First-principles data

[r²SCAN] enargite Cu3AsS4, -1.6% (001) biaxial strain: strain energy = 5.446 meV atom⁻¹, direction-averaged in-plane stress σip (positive for tension) = -2.804 GPa
[PET-OMAD-S (machine-learned potential)] PbO (plumbous oxide), nanosheet, uniaxial strain of +2.4% in the sheet plane, transverse to the shortest primitive vector: strain energy = 0.919 meV atom⁻¹, 2D uniaxial stress σ (positive in tension) = 0.368 N/m
[SevenNet-0 (machine-learned potential)] Ag4FCl3 (P4/mmm, tetragonal), +1% (110) biaxial strain: strain energy = 0.203 meV atom⁻¹, direction-averaged in-plane stress σip (positive for tension) = 0.147 GPa
[GGA-PBE] ordered GaP0.875As0.125 (F-43m, cubic), +1.5% (111) biaxial strain: strain energy = 4.491 meV atom⁻¹
[PET-OMAD-S (machine-learned potential)] δ2-molybdenum mononitride, under uniaxial strain of -3% in the [0001] direction: strain energy = 15.47 meV atom⁻¹, longitudinal stress in uniaxial tension (+) or compression (−) = -17.17 GPa
[Stillinger-Weber (force field)] ordered Cd0.5Zn0.5S (Cm, monoclinic), +3.6% [100]/[010] shear strain: strain energy = 2.970 meV atom⁻¹, shear stress = 1.199 GPa
[GGA-PBE] ordered W0.5Mo0.5O3 (Pc, monoclinic), +3.6% [001]/[010] shear strain: strain energy = 2.030 meV atom⁻¹, shear stress = 1.210 GPa
[GGA-PBE] Li6Hf2O7 (C2/c), +3% biaxial strain in the (001) plane, other dimensions held: strain energy = 15.15 meV atom⁻¹, direction-averaged in-plane stress σip (positive for tension) = 7.689 GPa
[SevenNet-0 (machine-learned potential)] ordered CsI0.5Br0.5 (Fm-3m, cubic), -1.6% (001) biaxial strain: strain energy = 0.746 meV atom⁻¹, direction-averaged in-plane stress σip (positive for tension) = -0.187 GPa
[MEAM (force field)] L12 FePd3 (Pm-3m, cubic), +2.4% (110) biaxial strain: strain energy = 11.87 meV atom⁻¹, direction-averaged in-plane stress σip (positive for tension) = 5.487 GPa
[MACE-MPA-0+D3(BJ) (machine-learned potential)] T2-MgAl2C2 (P-3m1, trigonal), +1.2% (0001) biaxial strain: strain energy = 4.102 meV atom⁻¹, direction-averaged in-plane stress σip (positive for tension) = 4.708 GPa
[GGA-PBE] GaBP2 (R3m, rhombohedral), biaxially strained by +2% in the (0001) plane, cell otherwise fixed: strain energy = 9.309 meV atom⁻¹, direction-averaged in-plane stress σip (positive for tension) = 4.482 GPa
[r²SCAN] ordered InP0.375As0.625 (Pm, monoclinic), biaxially strained by +2% in the (001) plane, cell otherwise fixed: strain energy = 9.616 meV atom⁻¹, direction-averaged in-plane stress σip (positive for tension) = 2.709 GPa
[PET-OMAD-S (machine-learned potential)] MoTe2 (molybdenum(IV) telluride), nanosheet, uniaxial strain of +1.5% in the sheet plane, transverse to the shortest primitive vector, no Poisson relaxation: strain energy = 2.251 meV atom⁻¹, 2D uniaxial stress σ (positive in tension) = 1.318 N/m
[PBE+D3] Li2N2S3O3 (C2, monoclinic), under uniaxial strain of +2% in the [100] direction: strain energy = 0.900 meV atom⁻¹, longitudinal stress in uniaxial tension (+) or compression (−) = 1.049 GPa
[GGA-PBEsol] ordered ZnS0.5Te0.5 (P3m1, trigonal), under uniaxial strain of -2.25% in the [1-100] direction: strain energy = 3.230 meV atom⁻¹, longitudinal stress in uniaxial tension (+) or compression (−) = -1.671 GPa